{"formula": "zinc-blende GaAs", "sg": "F-43m", "case": "C on As's site next to Ga on As's site, charge -1, atom: As with 4 Ga at 2.45 to 2.51 Å, 3.9 Å from the defect", "xc": "r²SCAN", "ground-state Bader charge of As [e]": -0.68, "change in As Bader charge relative to the perfect crystal [e]": -0.01}